Calculated properties

polar orthorhombic (Pca21) ZrO2 with Ce on 12.5% of the cation sites, (111) film at 0% biaxial strain, one quasi-random Zr28Ce4O64 cell, uniform polarization reversal with oxygen crossing the cation planes, through Pbcm; DFT (LDA) (remark: the same calculation in r2SCAN+rVV10 missed its lab check; real films switch at far lower fields); intrinsic coercive field from the path's steepest slope (forward): 14.1 MV/cm; intrinsic coercive field from the path's steepest slope (backward): 14.2 MV/cm
gaseous GaMe(OMe)2, name: dimethoxo(methyl)gallium; G0W0@ωB97X-D3(BJ)//ωB97X-D3(BJ) (remark: not checked against measurements); binding energy of occupied level 14 (counted from the highest, with levels of like energy grouped): 26.2 eV; binding energy of occupied level 15 (counted from the highest, with levels of like energy grouped): 30.3 eV
Al(N(CH3)2)3 adsorbed on Al-terminated RuAl(100) precovered with 3.1 N(CH3)2 per nm², 1.61 nm² cell; r2SCAN+rVV10//rev-vdW-DF2 (remark: the same calculation in rev-vdW-DF2 missed its lab check on clean surfaces; the layer rearranges into a higher form than its reference, and a lower one may exist; the search may have missed a lower arrangement of the layer); adsorption energy (negative if bound): -2.63 eV; change in adsorption energy from the clean surface (positive if weaker): 0.49 eV
ZrSiO4 (I41/amd), Al on Si's site, charge +1, spin 1, about C2 symmetry, nucleus: O with 1 Al at 1.79 Å and 2 Zr at 2.23 to 2.38 Å, with the most spin, mean of 2 alike; r2SCAN on HSE06 geometries (remark: a lower, rearranged state exists; in a test radical the isotropic part was over 25% off the all-electron value); isotropic ¹⁷O hyperfine coupling a: -41.3 MHz; axial ¹⁷O hyperfine coupling b (A∥ = a + 2b): -51.5 MHz
amorphous gallium zinc oxide with an atomic Ga:Zn ratio of 1:1, Zn atom (bonded to 4 O; 2.88 Å from the defect) at an O vacancy holding one H (charge +1; as H on metal; the missing O was bonded to 1 Ga and 2 Zn; nearest metals Ga at 1.7 Å, Zn at 2.0 Å, Zn at 2.2 Å, Zn at 2.9 Å and Zn at 3.8 Å); DFT (r2SCAN) (remark: such values missed their lab check; a learned potential made the glass); quadrupole coupling C_Q of ⁶⁷Zn: 28.0 MHz; field-gradient asymmetry η: 0.50
interstitial O near the interface of Al2O3 on 4H-SiC(0001), 0.5 Å into the amorphous Al2O3 from interface 2, the C face, (000-1), of 4H-SiC against Al2O3, bonded to 3 Al at charge 0, bonded to 4 Al at charge -2, Fermi level at the VBM of 4H-SiC, against O2 molecules; hybrid DFT (HSE06) (remark: one site in one model; includes a wider rearrangement of the stack; the defect moves or rebonds away from this site; its depth differs with its charge; not checked against measurements); formation energy (charge -2): 0.23 eV
aqueous conversion of [Pb(C4H5O6)(H2O)3]⁺ (seesaw, singlet, ligand bound by 1 carboxyl O, protonated at alcohol O ×2 and carboxyl O) to [Pb(C4H5O6)(H2O)5]⁺ (pentagonal pyramidal, singlet, ligand bound by 1 carboxyl O, protonated at alcohol O ×2 and carboxyl O), balanced by liquid water; ligand, in any protonation state: L-tartrate; ωB97M-V/SMD//B3LYP-D4 with 12 explicit outer waters and a learned potential's vibrations (remark: not checked against measurements; unsure by about 10 kJ/mol); standard Gibbs energy change at 25 °C: 21.0 kJ/mol
niobium metal, vacancy-assisted diffusion of substitutional tantalum on niobium sites, path: the lowest for long-range travel; RPBE (remark: an unconfirmed saddle; the same calculation in PBEsol missed its lab check); migration volume (positive if pressure raises the barrier): -0.2 Å³; slope of the migration barrier with tensile biaxial strain in the (110) plane (minimum over orientations): -75 meV/%; slope of the migration barrier with tensile biaxial strain in the (110) plane (maximum over orientations): 77 meV/%; slope of the migration barrier with tensile strain under uniaxial stress along [100]: 1 meV/%